Cu (Fm-3m), Ti-H pair (Ti on Cu's site and interstitial H), 108-site supercell
functional: PBEsol on rescaled r2SCAN geometries
remark: not checked against measurements
binding energy (of the most stable configuration found, positive if they attract): 0.092 eV